We ran DFT-r2SCAN on tetragonal InCu2Ho2 [P4/mbm] and found that its compliances at 0 K (S11 + S12) is 9.36 1/TPa, its compliances at 0 K (S13) is -5.57 1/TPa and its compliances at 0 K (S33) is 16.2 1/TPa.

We ran DFT-r2SCAN on monoclinic MgNaBO3 [C2/c] and found that its mean linear thermal expansion (100 K) is 7.8 ppm/K, its mean linear thermal expansion (200 K) is 13.6 ppm/K, its mean linear thermal expansion (300 K) is 15.8 ppm/K and its mean linear thermal expansion (400 K) is 16.9 ppm/K.

We ran DFT-r2SCAN on Ba3Sn2 [P43212] (remark: signs depend on the cell's orientation) and found that its piezoelectric stress coefficient (e14) is -0.17 C/m².

We ran DFT-r2SCAN on trigonal Nb6Mg3O11 [P-3m1] and found that its thermal pressure at 300 K (a) is 2.9 MPa/K, its thermal pressure at 300 K (b) is 2.9 MPa/K and its thermal pressure at 300 K (c) is 3.2 MPa/K.

We ran DFT-r2SCAN on hexagonal Pb3Zr5O [P63/mcm] and found that its highest phonon frequency is 336 cm-1, its mean phonon frequency is 146 cm-1, its Debye temperature of the mean phonon frequency is 281 K, its widest phonon gap is 0 cm-1, its zero point energy is 27.2 meV/atom and its isochoric specific heat at 298 K is 0.196 J/(g K).

We ran DFT-r2SCAN on tetragonal CdZr2 [I4/mmm] and found that its plasma energy is 4.2 eV, its root mean square Fermi speed is 0.41 ×10⁶ m/s, its coupling weighted logarithmic mean phonon energy is 13 meV, its coupling weighted root mean square phonon energy is 16 meV, its lambda times mean square phonon energy is 170 meV² and its phonon energy below which half of lambda lies is 15 meV.

We ran r2SCAN+rVV10 on GaGeS [R-3m] and found that its rms displacement at 298 K (Ga, c) is 0.111 Å, its rms displacement at 298 K (Ga, perpendicular to c) is 0.102 Å, its rms displacement at 298 K (Ge, c) is 0.107 Å, its rms displacement at 298 K (Ge, perpendicular to c) is 0.109 Å, its rms displacement at 298 K (S, c) is 0.119 Å and its rms displacement at 298 K (S, perpendicular to c) is 0.097 Å.

We ran DFT-r2SCAN on rhombohedral Zn7Nb6 [R-3m] (remark: without LO-TO splitting) and found that its top optical phonon is 298 cm-1.